Simulation summary

Ir4Cu3Pd (C222) was studied in r2SCAN, where its electronic DOS in a window of about ±0.4 eV centered on the Fermi energy equals 0.864 states/eV per atom, its Voigt–Reuss–Hill shear modulus equals 101.7 GPa, its Young's modulus (Voigt–Reuss–Hill average) equals 270.8 GPa, its IrCu–IrPd mixing energy (I41/amd endmembers as reference) equals -12.07 meV/atom, its isotropic Poisson ratio (VRH) equals 0.331 and its polycrystalline P-wave velocity equals 4.936 km s⁻¹.
Within r2SCAN+SOC, neutral nitrogen at an interstitial site in LaY4Se5 (R-3m) (30-atom supercell) is found to have an electronic DOS in a window of about ±0.4 eV centered on the Fermi energy of 0.426 states/eV per atom.
Within LDA, SRO (SrRuO3) (R-3m) is found to have an electronic DOS in a window of about ±0.4 eV centered on the Fermi energy of 0.604 states/eV per atom.
Within HSEsol, Al substituting for Ga in Ba2Pt5Ga4 (Fmmm) (1 in 12) is found to have an electronic DOS in a window of about ±0.4 eV centered on the Fermi energy of 0.297 states/eV per atom.
Within v2-sregTM, Ta2W3C5 (P-6m2) is found to have an electronic DOS in a window of about ±0.4 eV centered on the Fermi energy of 0.422 states/eV per atom.
HfPd14Ag (P4/mmm) was studied in r2SCAN, where its electronic DOS in a window of about ±0.4 eV centered on the Fermi energy equals 1.048 states/eV per atom.
Hg substituting for Ga in Ti4GaSiC2 (P-6m2) (1 in 4) was studied in rMS-RPBEl, where its electronic DOS in a window of about ±0.4 eV centered on the Fermi energy equals 0.370 states/eV per atom.
Neutral antisite copper on the magnesium sublattice in Mg3Y3IrAgCu (P3) (27-atom supercell) was studied in LDA, where its electronic DOS in a window of about ±0.4 eV centered on the Fermi energy equals 0.750 states/eV per atom.
A neutral niobium vacancy in Nb2CuC MAX phase (32-atom supercell) was studied in PBEsol, where its electronic DOS in a window of about ±0.4 eV centered on the Fermi energy equals 0.661 states/eV per atom.
Within PBEsol, Mg14MnGa (P-6m2) is found to have an electronic DOS in a window of about ±0.4 eV centered on the Fermi energy of 0.453 states/eV per atom, a spin polarization near the Fermi level of -23.07 % and a largest local spin magnetic moment μ_spin of 3.842 μB.
Within LDA, ordered NiGe0.25Si0.75 (Cmc21) is found to have an electronic DOS in a window of about ±0.4 eV centered on the Fermi energy of 0.292 states/eV per atom.
Within r2SCAN+D3(BJ), silicon-site niobium in 1T-silicon ditelluride (1 out of 18) (remark: doubtful) is found to have an electronic DOS in a window of about ±0.4 eV centered on the Fermi energy of 0.363 states/eV per atom.
Within r2SCAN, titanium-site tantalum in ordered Hf0.5Ti0.5Se1.5Te0.5 (P21/m) (1 out of 4) is found to have an electronic DOS in a window of about ±0.4 eV centered on the Fermi energy of 0.400 states/eV per atom.
Ba substituting for Sr in Sr2Ag4GaSn3 (C222) (1 in 6) was studied in BEEF-vdW, where its electronic DOS in a window of about ±0.4 eV centered on the Fermi energy equals 0.507 states/eV per atom.
Within optPBE-vdW, tellurium-site tin in 1T-niobium ditelluride (Sn doping level: 25%) is found to have an electronic DOS in a window of about ±0.4 eV centered on the Fermi energy of 0.602 states/eV per atom.
Within HISS, TiIrSi (Pnma) (remark: doubtful: the average over energy may be far from the value at the Fermi level itself, and can even change the other way) is found to have an electronic DOS in a window of about ±0.4 eV centered on the Fermi energy of 0.475 states/eV per atom.
Ir substituting for Fe in quadruple perovskite YFe4Cu3O12 (Im-3) (1 in 8) was studied in r2SCAN, where its electronic DOS in a window of about ±0.4 eV centered on the Fermi energy equals 0.244 states/eV per atom, its spin polarization near the Fermi level equals -33.50 %, its total spin moment per cell equals 25.04 μB and its largest local spin magnetic moment μ_spin equals 3.765 μB.
Sc2BiO2 (I4/mmm) was studied in PBEsol, where its electronic DOS in a window of about ±0.4 eV centered on the Fermi energy equals 0.132 states/eV per atom, its Voigt–Reuss–Hill shear modulus equals 38.92 GPa, its Young's modulus (Voigt–Reuss–Hill average) equals 101.2 GPa, its elastic constant C11 equals 170.1 GPa, its elastic constant C12 equals 87.15 GPa and its elastic constant C13 equals 34.63 GPa.
ZrNi5Pt3 (Imm2) was studied in PBEsol, where its electronic DOS in a window of about ±0.4 eV centered on the Fermi energy equals 1.188 states/eV per atom, its spin polarization near the Fermi level equals -29.99 %, its largest local spin magnetic moment μ_spin equals 0.481 μB and its ZrPt8–ZrNi8 mixing energy (I4/mmm endmembers as reference) equals -45.77 meV/atom.
Pt substituting for Al in Mo3Al2C (P4132) (6.25% Pt) was studied in BEEF-vdW (remark: doubtful: the cells may differ in a second way, such as a distortion that only some of them made, so their differences needn't come from the stated change), where its electronic DOS in a window of about ±0.4 eV centered on the Fermi energy equals 0.646 states/eV per atom.
Within BEEF-vdW, Hg substituting for Al (site 3 of 8) in Ti2TaMoAl8 (Pmm2) (1 in 16) is found to have an electronic DOS in a window of about ±0.4 eV centered on the Fermi energy of 0.535 states/eV per atom.
Within vdW-DF3-opt2, Nb5Ge2Sb (I4/mcm) is found to have an electronic DOS in a window of about ±0.4 eV centered on the Fermi energy of 0.589 states/eV per atom.
Within r2SCAN+SOC, calcium-site yttrium in CaAgGe2 (Pnma) (1 out of 8) is found to have an electronic DOS in a window of about ±0.4 eV centered on the Fermi energy of 0.245 states/eV per atom.
Iridium-site palladium in D019 WIr3 (P63/mmc) (1 out of 18) was studied in HSEsol, where its electronic DOS in a window of about ±0.4 eV centered on the Fermi energy equals 0.436 states/eV per atom.
Within PBEsol, a neutral Ir-on-Zn antisite in Sr2IrZn (R3m) (28-atom cell) is found to have an electronic DOS in a window of about ±0.4 eV centered on the Fermi energy of 0.629 states/eV per atom.
Ti2TaMo2 (R-3m) was studied in r2SCAN+rVV10, where its electronic DOS in a window of about ±0.4 eV centered on the Fermi energy equals 1.036 states/eV per atom.
Fe6CoNi (P4/mmm) was studied in HSE06, where its electronic DOS in a window of about ±0.4 eV centered on the Fermi energy equals 0.256 states/eV per atom, its spin polarization near the Fermi level equals -28.96 % and its largest local spin magnetic moment μ_spin equals 3.123 μB.
Within rMS-RPBEl, In substituting for Sn in Zr5ZnSn3 (P63/mcm) (1 in 12) is found to have an electronic DOS in a window of about ±0.4 eV centered on the Fermi energy of 0.739 states/eV per atom.
Nickel-site manganese in CuNiO2 (P63/mmc) (1 out of 8) was studied in PBEsol, where its electronic DOS in a window of about ±0.4 eV centered on the Fermi energy equals 0.464 states/eV per atom, its spin polarization near the Fermi level equals 59.58 %, its total spin moment per cell equals 10.95 μB and its largest local spin magnetic moment μ_spin equals 2.797 μB.
Within r2SCAN, platinum-site copper (next to 4 Pd and 8 Pt) in MoPt6Pd (P4/mmm) (1 out of 24) is found to have an electronic DOS in a window of about ±0.4 eV centered on the Fermi energy of 0.944 states/eV per atom.
PrRu2Ge2 (I4/mmm) was studied in PBEsol, where its electronic DOS in a window of about ±0.4 eV centered on the Fermi energy equals 1.472 states/eV per atom, its spin polarization near the Fermi level equals 64.31 % and its largest local spin magnetic moment μ_spin equals 2.042 μB.
Niobium-site vanadium (site 1 of 2) in ordered NbW0.5Mo0.5Se4 (P3m1) (1 out of 8) was studied in r2SCAN, where its electronic DOS in a window of about ±0.4 eV centered on the Fermi energy equals 0.208 states/eV per atom, its spin polarization near the Fermi level equals -16.93 %, its total spin moment per cell equals 5.593 μB and its largest local spin magnetic moment μ_spin equals 1.523 μB.